Calculated properties

We ran r²SCAN+rVV10 on trigonal Ag5 O4 P1 (#157) and found that its density is 7.44 g/cm³, its energy above competing phases is 67 meV/atom, its cohesive energy is 4.01 eV/atom and its states at Fermi level is 0.10 per eV per atom. We ran r²SCAN+rVV10 on cubic Ca2CuSb (calcium copper antimonide) (#225) and found that its density is 4.41 g/cm³, its cohesive energy is 3.45 eV/atom and its states at Fermi level is 0.025 per eV per atom. When orthorhombic barium tetraborate (BaB4O7) (#31) is calculated with r2SCAN, the bulk modulus is 169 GPa. We ran r2SCAN on a (103) slab of tetragonal ZrFe2Ge2 (zirconium iron germanide) (#139) and found that its surface energy is 1.19 J/m². We ran r2SCAN on ErFe3N4 (Cm) and found that its density is 6.88 g/cm³, its energy above competing phases is 84 meV/atom and its states at Fermi level is 0.18 per eV per atom. When monoclinic Ta3Fe2Si (tantalum iron silicide) (#5) is calculated with r2SCAN, the density is 13.11 g/cm³, the energy above competing phases is 31 meV/atom, the cohesive energy is 6.64 eV/atom and the states at Fermi level is 0.59 per eV per atom. We ran r²SCAN+rVV10 on rhombohedral Rb2SrMn4P4 (rubidium strontium manganese phosphide) (#166) and found that its formation energy is -0.72 eV per atom. When monoclinic Ba6 Hf4 O18 Re1 Tc1 (#10) is calculated with r2SCAN, the density is 8.28 g/cm³, the energy above competing phases is 7 meV/atom and the cohesive energy is 6.64 eV/atom. We ran r²SCAN+rVV10 on triclinic SnSe5 (tin selenide) (#2) (spin-unpolarized) and found that its volume is 26.1 Å³ per atom. When hexagonal TiNbMn3Al intermetallic (#186) is calculated with r2SCAN, the shear modulus is 88 GPa and the Young's modulus is 201 GPa. We ran r2SCAN on AuPO3 (Pnna) and found that its shear modulus is 9 GPa and its Young's modulus is 23 GPa. We ran r²SCAN+rVV10 on orthorhombic Bi2 Na1 O6 Sb1 (#60) and found that its magnetic moment is 0.00 μB per atom. We ran r2SCAN on monoclinic SrScZrN3 (strontium scandium zirconium nitride) (#11) and found that its computed band gap is 0.67 eV. We ran r²SCAN+D4 on the (100) surface of La4SbO4I (P2/m) and found that its surface energy is 0.58 J/m². We ran r2SCAN on tetragonal Co2Ni4B (cobalt nickel boride) (#127) (remark: the magnetic order is undecided) and found that its largest atomic moment is 2.06 μB, its magnetisation is 0.00 T, its size of the spin polarisation at Fermi level is 0.00 % and its lead of parallel spins over the best other order is -3 meV per magnetic atom. We ran r²SCAN+U on tetragonal CuCdO2 (copper cadmium oxide) (#140) and found that its volume is 11.9 Å³ per atom.